DFT results

With r2SCAN meta-GGA, we obtain for Sr2BiPdO6 [P21/c, No. 14] an unscreened intraband plasma energy of 2.50 eV, a minimum Drude plasma frequency over polarization directions of 2.44 eV, a lowest plasmon energy of 0.72 eV, an interband threshold energy Eib of 0.95 eV, a width of the transparency window above the plasmon of 0.23 eV and an opaque-surface solar absorptance α_sol of 68 %.
With r²SCAN+rVV10, we obtain for Ba2GaAsP [Pmmn] an unscreened intraband plasma energy of 3.38 eV, a minimum Drude plasma frequency over polarization directions of 1.23 eV, a lowest plasmon energy of 10.49 eV, an interband threshold energy Eib of 0.67 eV, an opaque-surface solar absorptance α_sol of 64 % and a visible light transmission (VLT) through a 10 nm film of 51 %.